Calculated properties

According to r2SCAN, the AgAl3(110) surface (space group P2/c) (d_slab = 14.3 Å) has a work function of 4.26 eV.

According to PBE, the Cr3Fe2(100) surface (space group C2/m) (d_slab = 17.1 Å) (remark: doubtful) has a work function of 4.03 eV.

According to revPBE, the (0001) surface of In (space group P63/mmc) (13.8 Å film) has a work function of 3.71 eV. Experimentally, In (tetragonal, In type, I4/mmm) has a work function of 4.08 eV.

According to PBE, the (010) surface of FeCoB2 (space group P21/m) (9.0 Å film) has a work function of 5.06 eV.

According to LDA, the FePtSi4(11-20) surface (space group R-3m) (d_slab = 5.7 Å) (remark: doubtful) has a work function of 5.06 eV.

According to PBEsol, the VNbO4(100) surface (space group Imm2) (d_slab = 6.0 Å) has a work function of 4.29 eV.

At the PBE level, the Hf2TaNbC4(110) surface (space group P4/mmm) (d_slab = 6.8 Å) shows a work function of 3.31 eV.

At the PBEsol level, the TaSiC2(11-20) surface (space group P63mc) (d_slab = 8.0 Å) shows a work function of 4.02 eV.

According to PBE, a (110) surface slab of PdAl (slab thickness of about 9 Å) has a work function of 4.74 eV.

According to r2SCAN, the Ag2PdO2(010) surface (space group Immm) (d_slab = 9.1 Å) has a work function of 4.92 eV.

According to PBE, a (100) surface slab of WNb (thickness ≈ 10 Å, Re substituted for the outermost Nb) has a work function of 4.17 eV.

According to WC, the fcc Co(110) surface (d_slab = 8.6 Å) has a work function of 4.55 eV. In experiments on Co (fcc, Fm-3m), the work function is 5 eV.

At the PBEsol level, a (111) surface slab of ScPt3 (slab thickness of about 9 Å) shows a work function of 4.95 eV.

At the r2SCAN level, the SrCo2As2(101) surface (space group I4/mmm) (d_slab = 3.7 Å) shows a work function of 4.48 eV.

At the PBE level, a tin dopant on an antimony site (site 2 of 2) in a sheet of Sb4S3Te3 (1 of 8 replaced) (remark: doubtful) shows a work function of 5.09 eV.

According to PBE, the D022 NbPd3(100) surface (space group I4/mmm) (d_slab = 3.9 Å) has a work function of 4.73 eV.

At the LDA level, the (110) surface of Li2AgGe (space group Fm-3m) (8.7 Å film) shows a work function of 3.31 eV.

According to PW91, the (110) surface of HfZrN2 (space group P4/mmm) (11.3 Å film) has a work function of 2.29 eV.

According to r2SCAN, the rocksalt ZrN(001) surface (space group Fm-3m) (d_slab = 20.5 Å) has a work function of 2.07 eV. Measurements on ZrN (Fm-3m) find a work function of 3.9 eV.

According to vdW-DF-cx, the (001) surface of CoGa2 (space group P4/mmm) (11.4 Å film) has a work function of 4.06 eV.

According to PBE, the NiCu3(110) surface (space group Pmmm) (d_slab = 6.2 Å) has a work function of 4.87 eV.

According to PBEsol, the θ-TaN(11-20) surface (d_slab = 5.9 Å) has a work function of 4.44 eV. As measured, TaN (phase not stated) has a work function of 4.3 eV (film, approximate, gate metal).

At the r2SCAN level, a nanosheet of Ta3Te4S2 shows a work function of 4.54 eV.

According to PBE, the Ni2InSb(100) surface (space group Pmn21) (d_slab = 7.7 Å) has a work function of 4.45 eV.